Simulation summary

Task: estimate the HSE06 ΔSCF on r2SCAN geometries result for a Ga atom (neighbours O at 1.83, 1.85, 1.86 and 1.87 Å; nearest metal Ga at 2.81 Å; 2.18 Å from the defect) at an O vacancy (charge +2; the missing O was bonded to 2 Ga and 1 Zn; nearest metals Ga at 2.0 Å, Zn at 2.2 Å, Ga at 2.2 Å, Ga at 2.9 Å and Ga at 2.9 Å) in a-InGaZnO (In:Ga:Zn = 1:3:2) (remark: not checked against measurements; a learned potential made the glass; without the cell's charged background, about 0.2 eV higher per unit of positive charge).
Answer: core-level Ga 2p binding-energy shift (relative to its element's mean in the defect-free film) 0.43 eV

Q: What does HSE06 ΔSCF on r2SCAN geometries give for a Ga atom (neighbours O at 1.86, 1.96, 2.01 and 2.03 Å; H at 1.57 Å; nearest metal Ga at 2.90 Å; 1.57 Å from the defect) at an O vacancy with one H 2.6 Å away (charge -1; as H on metal; the missing O was bonded to 1 In and 2 Ga; the metals nearest to the vacant site are Ga at 1.4 Å, In at 1.9 Å, Ga at 2.1 Å, Zn at 3.1 Å and Ga at 3.4 Å) in a-InGaZnO (In:Ga:Zn = 1:4:1) (remark: not checked against measurements; a learned potential made the glass; metals trap two of the electrons, and in HSE06 such forms are almost never as stable as charge +1; without the cell's charged background, about 0.2 eV higher per unit of positive charge)?
A: The core-level Ga 2p binding-energy shift (relative to its element's mean in the defect-free film) is -0.79 eV.

Task: estimate the LAK ΔSCF on r2SCAN geometries result for a Ga atom (neighbours O at 1.86, 1.87 and 1.88 Å; H at 1.57 Å; nearest metal Zn at 3.15 Å; 1.57 Å from the defect) at an O vacancy with one H 3.5 Å away (charge -1; as H on metal; the missing O was bonded to 1 Ga and 3 Zn; the metals nearest to the vacant site are Zn at 1.5 Å, Ga at 1.7 Å, Zn at 2.0 Å, In at 3.3 Å and Ga at 3.5 Å) in a-InGaZnO (In:Ga:Zn = 3:2:1) (remark: not checked against measurements; a learned potential made the glass; metals trap two of the electrons, and in HSE06 such forms are almost never as stable as charge +1; without the cell's charged background, about 0.2 eV higher per unit of positive charge).
Answer: core-level Ga 2p binding-energy shift (relative to its element's mean in the defect-free film) -0.25 eV

Q: What does r2SCAN ΔSCF on HSE06 geometries give for a Ga atom (bonded to 5 O at 1.86 to 2.02 Å; 2.4 Å from the defect's centre; at the interface) at an O vacancy (charge +2; 0.8 Å into the β-Ga2O3 from the interface) in a stack of amorphous Al2O3 on β-Ga2O3(-201) (remark: atoms' shifts narrowly missed their lab check; one small model of the interface; the glass has partly ordered; includes a wider rearrangement of the stack)?
A: The core-level Ga 2p binding-energy shift (relative to the mean line inside the β-Ga2O3 without the defect) is 1.09 eV.

Task: estimate the HSE06 ΔSCF on r2SCAN geometries result for a Ga atom (neighbours O at 1.85, 1.88 and 1.92 Å; H at 1.59 Å; nearest metal Ga at 3.16 Å; 1.59 Å from the defect) at an O vacancy holding one H (charge +1; as H on metal; the missing O was bonded to 2 Ga and 1 Zn; nearest metals Ga at 1.6 Å, Zn at 2.4 Å, Ga at 2.4 Å, Ga at 3.1 Å and Ga at 3.1 Å) in amorphous oxide of Ga and Zn in the atomic ratio 2:1 (remark: not checked against measurements; a learned potential made the glass; without the cell's charged background, about 0.2 eV higher per unit of positive charge).
Answer: core-level Ga 2p binding-energy shift (relative to its element's mean in the defect-free film) 0.57 eV

Task: estimate the PBEsol ΔSCF on HSE06 geometries result for a Ga atom (bonded to 3 N at 1.88 to 1.89 Å; 2.3 Å from the defect's centre; 1.1 Å into the Al0.25Ga0.75N from the interface at the metal face (0001) of Al0.25Ga0.75N) at an N vacancy (charge +3; 1.2 Å into the amorphous Si3N4 from the interface at the metal face (0001) of Al0.25Ga0.75N) in a stack of Si3N4/Al0.25Ga0.75N system (polar Al0.25Ga0.75N orientations) (remark: atoms' shifts narrowly missed their lab check; one small model of the interface).
Answer: core-level Ga 2p binding-energy shift (relative to the same atom without the defect) 1.80 eV, initial-state part of the Ga 2p shift (relative to the same atom without the defect) 1.95 eV and final-state (screening) part of the Ga 2p shift (relative to the same atom without the defect) -0.15 eV

Task: estimate the HSE06 ΔSCF on r2SCAN geometries result for Mg on Ga's site next to N on P's site in zinc-blende GaP in F-43m (charge -1, atom: Ga with 1 N at 2.00 Å and 3 P at 2.38 to 2.42 Å, 2.0 Å from the defect) (remark: such values missed their lab check, which had only other elements; one k-point can split like atoms by about 0.3 eV).
Answer: core-level Ga 2p binding-energy shift (relative to the perfect crystal) -0.08 eV

Task: estimate the LAK ΔSCF on r2SCAN geometries result for a Ga atom (with a share of the trapped electrons; neighbours O at 1.80, 1.83, 1.85 and 1.88 Å; nearest metal Ga at 2.90 Å; 2.29 Å from the defect) at an O vacancy (charge 0; the missing O was bonded to 4 Ga; nearest metals Ga at 2.0 Å, Ga at 2.1 Å, Ga at 2.3 Å, Ga at 2.3 Å and Ga at 3.1 Å) in amorphous Ga2O3 (remark: not checked against measurements; a learned potential made the glass).
Answer: core-level Ga 2p binding-energy shift (relative to its element's mean in the defect-free film) 0.23 eV

Task: estimate the r2SCAN ΔSCF on HSE06 geometries result for a Ga atom (bonded to 4 N at 1.94 to 1.96 Å; 3.4 Å from the defect's centre; 1.6 Å into the GaN from the interface at the N face (000-1) of GaN) at interstitial H (charge +1; 2.8 Å into the GaN from the interface at the N face (000-1) of GaN) in a stack of pseudomorphic Al0.25Ga0.75N/GaN(0001) (remark: atoms' shifts narrowly missed their lab check; one small model of the interface; the alloy is an ordered stand-in).
Answer: core-level Ga 2p binding-energy shift (relative to the same atom without the defect) 0.35 eV

Task: estimate the PBEsol ΔSCF on r2SCAN geometries result for Cl on O's site next to Ga on Al's site in alpha-Al2O3 in R-3c (charge -1, atom: Ga with 3 O at 2.04 to 2.16 Å and 1 Cl at 2.55 Å, part of the defect) (remark: such values missed their lab check, which had only other elements).
Answer: core-level Ga 2p binding-energy shift (relative to Ga on Al's site at charge 0) -2.31 eV

Task: estimate the PBEsol ΔSCF on HSE06 geometries result for a Ga atom (bonded to 3 O at 1.77 to 1.86 Å and 1 N at 2.10 Å; bonded to the added N; 4.2 Å into the amorphous InGaZnO4 from the interface) at an O vacancy with added N (charge +5; 3.5 Å into the amorphous InGaZnO4 from the interface) in a stack of amorphous InGaZnO4 with an amorphous Al2O3 overlayer (remark: atoms' shifts narrowly missed their lab check; one small model of the interface; includes a wider rearrangement of the stack; an unsure alignment; atoms move off their sites; the defect has rebonded away from its first site; a final state kept from drawing electrons into an empty level).
Answer: core-level Ga 2p binding-energy shift (relative to the mean line inside the amorphous InGaZnO4 without the defect) 1.07 eV, initial-state part of the Ga 2p shift (relative to the mean line inside the amorphous InGaZnO4 without the defect) 1.24 eV and final-state (screening) part of the Ga 2p shift (relative to the mean line inside the amorphous InGaZnO4 without the defect) -0.17 eV

Task: estimate the r2SCAN ΔSCF on HSE06 geometries result for a Ga atom (bonded to 3 O at 1.92 to 1.99 Å and 1 Hf at 3.13 Å; 1.5 Å from the defect's centre; 0.5 Å into the amorphous InGaZn4O7 from the interface) at an O vacancy (charge 0; 0.6 Å into the amorphous InGaZn4O7 from the interface) in a stack of amorphous InGaZn4O7 with an amorphous HfO2 overlayer (remark: atoms' shifts narrowly missed their lab check; one small model of the interface).
Answer: core-level Ga 2p binding-energy shift (relative to the same atom without the defect) -0.77 eV

Q: What does LAK ΔSCF on r2SCAN geometries give for a Ga atom (neighbours O at 1.79, 1.81, 1.84 and 1.88 Å; nearest metal Ga at 2.71 Å) in amorphous Ga-Zn oxide (Ga:Zn = 5:1) (defect-free, quenched sample 8) (remark: not checked against measurements; a learned potential made the glass)?
A: The core-level Ga 2p binding-energy shift (relative to its element's mean in the defect-free film) is -0.37 eV.

Q: What does PBEsol ΔSCF on HSE06 geometries give for a Ga atom (bonded to 4 N at 1.93 to 2.01 Å; 2.0 Å from the defect's centre; 1.5 Å into the GaN from the interface at the N face (000-1) of GaN) at an N dangling bond (backed by three Ga) (charge +1; 0.9 Å into the GaN from the interface at the N face (000-1) of GaN) in a stack of HfO2 layer on the (0001) surface of GaN (remark: atoms' shifts narrowly missed their lab check; one small model of the interface; the defect has rebonded away from its first site)?
A: The core-level Ga 2p binding-energy shift (relative to the same atom without the defect) is 0.17 eV, the initial-state part of the Ga 2p shift (relative to the same atom without the defect) is 0.21 eV and the final-state (screening) part of the Ga 2p shift (relative to the same atom without the defect) is -0.04 eV.

Q: What does r2SCAN ΔSCF give for gallium incorporated on the hafnium sublattice neighboring nitrogen incorporated on the oxygen sublattice in ordered Hf0.5Zr0.5O2 in Pc (polar orthorhombic phase, Hf and Zr in alternate (001) planes, charge +2, on the O site with 2 Hf at 2.12 to 2.24 Å and 2 Zr at 2.15 to 2.26 Å, atom: Ga with 4 O at 1.85 to 2.02 Å and 1 N at 1.96 Å, part of the defect) (remark: such values missed their lab check, which had only other elements)?
A: The core-level Ga 2p binding-energy shift (relative to Ga on Hf's site at charge -1) is 0.28 eV, the initial-state part of the Ga 2p shift (relative to Ga on Hf's site at charge -1) is 0.39 eV and the final-state (screening) part of the Ga 2p shift (relative to Ga on Hf's site at charge -1) is -0.11 eV.

Task: estimate the HSE06 ΔSCF on r2SCAN geometries result for a Ga atom (with a share of the trapped electrons; neighbours O at 1.95, 1.96, 1.97 and 2.01 Å; nearest metal Ga at 2.50 Å; 1.85 Å from the defect) at an O vacancy (charge 0; the missing O was bonded to 4 Ga; nearest metals Ga at 1.9 Å, Ga at 1.9 Å, Ga at 2.4 Å, Ga at 2.8 Å and Ga at 3.1 Å) in amorphous oxide of In and Ga in the atomic ratio 1:5 (remark: not checked against measurements; a learned potential made the glass; includes a lasting rearrangement of the glass).
Answer: core-level Ga 2p binding-energy shift (relative to its element's mean in the defect-free film) -0.88 eV